Computed values

NbAl3 (I4/mmm), stoichiometric crystal, D022 structure by PBEsol + transition-state theory with r2SCAN vibrations (remark: the same calculation in r2SCAN missed its lab check on diffusion in compounds; leaves out a mechanism that could be faster; a lower path may exist) → Ea of Nb net-transport diffusivity (not tracer) at 300 °C, ∥ c 4.95 eV, base-10 logarithm of the net-transport diffusion coefficient of niobium along [001], as distinct from its tracer value, in cm²/s at 100 °C -66.6, base-10 logarithm of the net-transport diffusion coefficient of niobium along [001], as distinct from its tracer value, in cm²/s at 300 °C -43.3, base-10 logarithm of the net-transport diffusion coefficient of niobium along [001], as distinct from its tracer value, in cm²/s at 400 °C -36.8
NbSi2 (P6_222), stoichiometric crystal by r2SCAN + transition-state theory with r2SCAN vibrations (remark: this method missed its lab check on diffusion in compounds; a lower path may exist) → local Arrhenius slope −kB ∂ln D/∂(1/T) at 300 °C for net-transport, non-tracer D of Nb within the basal plane 6.75 eV, log10 of the mass-transport (not tracer) diffusion coefficient of Nb in cm²/s at 100 °C in the basal plane -90.8, log10 of the mass-transport (not tracer) diffusion coefficient of Nb in cm²/s at 300 °C in the basal plane -59.0, log10 of the mass-transport (not tracer) diffusion coefficient of Nb in cm²/s at 400 °C in the basal plane -50.2, basal-plane Arrhenius prefactor of the net-transport diffusivity of Nb, not tracer 2 cm²/s, activation volume for net-transport (non-tracer) diffusion of Nb in the basal plane 1.16 atomic volumes